DFT results

compound  symmetry  method  result
Ta3NbMn8  P3m1  r2SCAN  per-atom electron population of the occupied Ta(5d) states 4.1; centre of gravity of the occupied Ta 5d states with respect to the Fermi energy -2.17 eV; per-atom electron population of the occupied Nb(4d) states 4.4; centre of gravity of the occupied Nb 4d states with respect to the Fermi energy -2.09 eV; per-atom electron population of the occupied Mn(3d) states 5.7; centre of gravity of the occupied Mn 3d states with respect to the Fermi energy -2.82 eV
RbCeGaS$_4$ (rubidium cerium gallium sulfide)  No. 11  r2SCAN+rVV10  per-atom electron population of the occupied Rb(4p) states 6.0; normalized first moment of the occupied Rb 4p projected density of states about the VBM -10.28 eV; per-atom electron population of the occupied Ce(5d) states 2.0; per-atom electron population of the occupied Ce(4f) states 1.0; normalized first moment of the occupied Ce 4f projected density of states about the VBM -1.24 eV; per-atom electron population of the occupied Ga(4s) states 0.9